Simulation summary

At the DFT-LDA level, a neutral Ni-on-Rh antisite (Ni$_{Rh}$) (site 2 of 3) in Al$_6$NiRh$_3$ (P3m1, trigonal) (30 atoms per supercell, pure elements as reference) (remark: doubtful: it includes the strain energy of another functional's geometry) shows an E$_f$ of 0.54 eV. According to r2SCAN meta-GGA, a neutral missing Ca atom (V$_{Ca}$) (16-fold site) in Zn$_8$PtCa$_3$ (R$\bar{3}$m, rhombohedral) (48 atoms per supercell, pure elements as reference) (remark: doubtful) has an E$_f$ of 1.81 eV.